Calculated properties

| Crystal | Space group | Case | Functional | Remark | ∂E$_m$/∂ε$_{biax}$ in the (001) plane, tensile strain positive [meV/%] | min. dE_m/dε over orientations (uniaxial stress ∥ [100], tensile ε > 0) [meV/%] | Upper limit over orientations of the slope of hopping barrier versus tensile strain, uniaxial loading along [100] [meV/%] |
|---|---|---|---|---|---|---|---|
| α-quartz GeO2 | P3121 | C migration by the vacancy mechanism, path: the lowest for long-range travel, on O's site, paired with a vacancy of O, charge 0 | r2SCAN | a rival form or path lies close; the supercell may bias an open shell's anisotropy; not checked against measurements | 15 | 0 | 12 |